First-principles data

With B3LYP, we obtain for YGe2TaO8 in No. 82 a computed smallest direct gap of 5.516 eV.